According to SevenNet-l3i5 (machine-learned potential), GaAlP₂ (#156) ((112̄0) biaxial strain, ε = +2.4%) has a volume of 22 Å³ per atom.
At the PET-OMat-S (machine-learned potential) level, W5GeSi9 (Fmm2) shows a volume of 14 Å³ per atom.
According to PET-OMat-S+D3(BJ) (machine-learned potential), SrPbHf₂O₆ (#38) (-2.4% uniaxial strain parallel to [010]) has a volume of 14 Å³ per atom.
At the DFT (PBEsol) level, CdTaO₃ (#221) shows a volume of 13 Å³ per atom.
At the DFT (PBEsol) level, NbS2F (Amm2) shows a volume of 24 Å³ per atom.
According to DFT (PBE), Sr₂HfRuO₆ (#87) ((100) biaxial strain, ε = -1%) has a volume of 13 Å³ per atom.
At the WC level, Al₄B₄P₅As₃ (#156) shows a volume of 17 Å³ per atom.
According to GFN1-xTB (tight binding), W₄S₇Se (#6) (-1% uniaxial strain parallel to [010]) has a volume of 17 Å³ per atom.
At the DFT (PBE) level, K2NaNiAs2 (Ibam) shows a volume of 27 Å³ per atom.
According to DFT (PBEsol), Sr₂ZrTiO₆ (#99) has a volume of 13 Å³ per atom.
According to DFT (PBEsol), RuIrCo₂ (#123) has a volume of 12 Å³ per atom.
According to EAM (force field), CoPd3Ni2 (Amm2) has a volume of 13 Å³ per atom.